crystal & symmetry & system & theory & remark & result \\
\hline
isolated neutral Rb–Rh atom pair & - & lowest electronic state found, positive if the Rh end is positive & scalar-relativistic r²SCAN & - & dipole moment (0.7 Å apart) 1.03 D; dipole moment (0.8 Å apart) -0.52 D; dipole moment (0.9 Å apart) -0.79 D; dipole moment (1 Å apart) 0.13 D; dipole moment (1.1 Å apart) 0.84 D; dipole moment (1.2 Å apart) 1.08 D \\
α-cristobalite SiO$_{2}$(101) surface with 4.9 single silanol groups per nm² & - & band of the umbrella of CH3 bonded to C (2 modes per cell) at the reacting site after the step O-H* + Hf(MeCp)2Me(OMe) → O-Hf(MeCp)2(OMe)* + CH4, 1.6 nm² cell & r²SCAN+rVV10 & such values missed their lab check in r2SCAN+rVV10; the product may have lower forms & harmonic wavenumber (intensity-weighted mean) 1403 cm-1 \\
single platinum adatom on a bare GaN(10-10) surface & - & - & transition-state theory on rev-vdW-DF2 with r²SCAN+rVV10's prefactor & the same calculation in r2SCAN+rVV10 missed its lab check on barriers & rate per path of hopping in the easiest direction (25 °C) 0.0023 s⁻¹; rate per path of hopping in the easiest direction (100 °C) 2.5 s⁻¹; rate per path of hopping in the easiest direction (250 °C) 7200 s⁻¹; rate per path of hopping in the easiest direction (400 °C) 590000 s⁻¹ \\
a regular Ga-O bond near the interface of amorphous Al2O3 on β-Ga2O3(-201) & - & 1.8 Å into the β-Ga2O3 from interface 1, total charge 0, reaction: Ga-O + H2 → Ga-H + H-O & RPBE & one path at one site in one model; an end point may not be fully relaxed; the reactants have a lower arrangement; not checked against measurements & forward barrier 1.20 eV \\
SiCl4 adsorbed on bare anatase TiO2(101) & - & coverage 0.86 per nm², intact & RPA@PBEsol//r²SCAN+rVV10 & not checked against measurements; at best metastable, as a reacted form is lower in r2SCAN+rVV10 & adsorption energy (negative if bound) -0.51 eV \\
AlN(10-10) fully covered by NH$_{2}$ on the top Al sites and H on the top N sites, one per site & - & reaction N-H* + HfCl4 → N-HfCl3* + HCl (first ligand exchange), 0.93 nm² cell & ωB97M-V//r²SCAN+rVV10 & r2SCAN+rVV10 missed its lab check on barriers; other bonds change too & activation barrier (from the adsorbed state) 0.95 eV; transition-state energy (relative to the separated reactants) -1.45 eV; reverse barrier (from an intermediate) 0.61 eV; overall barrier (largest rise from any state to a later one, desorption included) 1.79 eV \\
splitting of a free RhI(CO)$_{3}$ molecule into neutral Rh(CO)$_{3}$ and I fragments & - & - & r²SCAN-D4//ωB97X-D3(BJ) & not checked against measurements & bond dissociation energy at 0 K 2.70 eV \\
reaction Ti(N(CH3)2)2(NH)* → Ti(N(CH3)2)(NH)* + N(CH3)2* on N/Ti-terminated TiN(100) & - & - & harmonic transition-state theory on rev-vdW-DF2 & this method missed its lab check on barriers & log10 of the forward rate constant in s⁻¹ (200 °C) -6.6; log10 of the forward rate constant in s⁻¹ (300 °C) -3.2; log10 of the forward rate constant in s⁻¹ (400 °C) -0.8; log10 of the backward rate constant in s⁻¹ (300 °C, per site at unit coverages) 7.0 \\
reactant-complex minimum on the gas-phase potential energy surface for HfI$_{4}$ + cyclo[OSiH$_{2}$OSiH$_{2}$] → Hf(OSiH$_{2}$OSiH$_{2}$I)I$_{3}$ & - & singlet; second reactant: a molecular model of a siloxane ring of two Si; surface modeled: silica & ωB97X-D3(BJ) & - & Hf-I distance (bond that the reaction breaks) 2.72 Å; Hf-I Mayer bond order (bond that the reaction breaks) 1.00; Si-O distance (bond that the reaction breaks) 1.73 Å; Si-O Mayer bond order (bond that the reaction breaks) 0.81; Hf-O distance (bond that the reaction forms) 2.18 Å; Hf-O Mayer bond order (bond that the reaction forms) 0.42 \\
adsorbed Mo monomer on a pseudomorphic Nb double layer on W(110) & - & - & transition-state theory on RPBE with r²SCAN+rVV10's prefactor & not checked against measurements; the added element's arrangement is assumed & rate per path of hopping in the easiest direction (25 °C) 1.6e+08 s⁻¹; rate per path of hopping in the easiest direction (100 °C) 1e+09 s⁻¹; rate per path of hopping in the easiest direction (250 °C) 8.6e+09 s⁻¹; rate per path of hopping in the easiest direction (400 °C) 2.8e+10 s⁻¹ \\
β-Si$_{3}$N$_{4}$ (10-10) facet taken from the bare state to a loading of 1.5 adsorbed HCl per nm² & - & 1.32 nm² cell & rev-vdW-DF2//r²SCAN+rVV10 & a rebuilt layer, which a real surface needn't reach & shift of the vacuum level from the unmodified surface (against the potential deep in the slab) -0.42 eV \\
gaseous AlCl2(OH2) & - & name: aquadichloroaluminium & binary-encounter-Bethe (BEB) theory on Hartree-Fock orbitals with an ωB97M-V threshold & not checked against measurements & peak total electron-impact ionization cross section 11.5 Å²; electron energy at the peak of the ionization cross section 68 eV \\
clean β2(2×4)-reconstructed GaAs(001) & - & reaction H2O(g) → OH* + H* (dissociative adsorption) at the two atoms of one dimer (bare As and bare As), the dimer is a top one, 2.55 nm² cell & r²SCAN+rVV10 & - & zero-point correction to the activation barrier (from the adsorbed state) -0.17 eV; zero-point correction to the transition-state energy (relative to the separated reactants) -0.08 eV; zero-point correction to the adsorption energy before reaction 0.09 eV; zero-point correction to the reaction energy (from the separated reactants to the product) -0.01 eV \\
gas-phase reaction NiCl2(thf) → NiCl2 + THF & - & thf: tetrahydrofuran & ωB97M(2)//PBE0-D3(BJ) & this method missed its lab check & bond dissociation enthalpy at 298 K 99.6 kJ/mol \\
4H-carborundum & - & Rh$_{Si}$ center, on the hexagonal site of Si, net spin 2 μB at charge -1 and 3 μB at charge -2 & HISS & such barriers missed their lab check, and real ones can be far lower & classical capture barrier from the configuration-coordinate curves (electron capture at charge -1) 0.14 eV; Marcus capture barrier (electron capture at charge -1) 0.15 eV \\
monoclinic HfO2 & P21/c & vacancy of O next to a vacancy of O, charge +1, spin 1/2, on the O site with 4 Hf at a mean 2.20 Å and the O site with 3 Hf at a mean 2.08 Å, about C1 symmetry, nucleus: Hf with 6 O at 2.03 to 2.23 Å, 5.19 Å from the atom with the most spin & PBEsol on HSE06 geometries & - & net spin on the atom (in its Voronoi cell) 0.030 electrons \\
low-density a-InGaZnO$_{4}$ (ρ = 4.75 g/cm³) & - & O atom (bonded to 2 In and 2 Zn at 2.06 to 2.16 Å), defect-free, quenched sample 8 & r2SCAN meta-GGA & such values missed their lab check; a learned potential made the glass; the sign means little, as η is near 1 & quadrupole coupling C_Q of ¹⁷O -3.00 MHz; field-gradient asymmetry η 0.91 \\
MoI$_{3}$ adsorbed on the Si-terminated Mo$_{3}$Si(110) surface & - & - & rev-vdW-DF2 & this method missed its lab check & adsorption energy (negative if bound) -5.32 eV; formation energy (against Mo(s), HI(g) and H2(g)) -4.44 eV \\
bixbyite In2O3 & Ia-3 & Fe on In's site, S6-symmetric In site, charge +2, 3 unpaired electrons, no free-carrier scattering & HSE06 (partly with r²SCAN force constants) + T-matrix and Boltzmann transport & the same calculation in r2SCAN missed its lab check on dopants that give free carriers; the defect's scattering is probably a little low; leaves out scattering by the defect's spin or reorientation; the change in the bonds probably reaches beyond the atoms calculated & lattice thermal conductivity at 300 K (1e17 defects/cm³) 12.8 W/(m K); lattice thermal conductivity at 300 K (1e18 defects/cm³) 12.7 W/(m K); lattice thermal conductivity at 300 K (1e19 defects/cm³) 12.6 W/(m K); lattice thermal conductivity at 300 K (1e20 defects/cm³) 11.5 W/(m K); lattice thermal conductivity at 300 K (1e21 defects/cm³) 7.60 W/(m K) \\
P at the (10-11)[1-210] symmetric tilt grain boundary in hcp Ru & - & substituting for Ru, 7.6 solute atoms per nm² & PBEsol + Landauer transport & the same calculation in r2SCAN missed its lab check on pure metals' clean boundaries; may not be converged & specific resistance added to the clean boundary's 0.372 fΩ m²; specific resistance 0.655 fΩ m²; mean electron reflection probability 51.4 %; Landauer conductance per area 0.7848 ×10¹⁵ S/m² \\
2×1-reconstructed Si(100) with each dimer atom terminated by one H & - & reaction Si-H* + Ti(NMe2)4 → Si-Ti(NMe2)3* + HNMe2 (ligand exchange on a hydrogen-ended surface), 1.18 nm² cell & r²SCAN+rVV10 & - & length of the new Ti-Si bond in the product 2.69 Å \\
a bilayer of α-In2Se3-type Ga2S3 (fourfold side up) on α-In2Se3-type Ga2S3 (fourfold side down) in AbBcA BaCcB stacking & - & sites lettered from the bottom, anions in capitals & DFT-LDA & not checked against measurements & theoretical band gap 1.6 eV \\
SrTiO3 & Pm-3m & cubic perovskite structure, in tension along [100], other stresses relaxed & r2SCAN meta-GGA & this method missed its lab check; in r2SCAN the structure is unstable, or nearly so, even before it's strained; earlier instabilities weren't tested & ideal tensile strength (first peak of the true stress) 24.6 GPa \\
In4AsP3 & P-43m & interstitial H, an ordered alloy & DD-RSH-CAM & a charge may not be stable; a lower state may be missing; this method missed its lab check & transition level above valence band (+1/-1) 1.12 eV; transition level below conduction band (+1/-1) 0.05 eV \\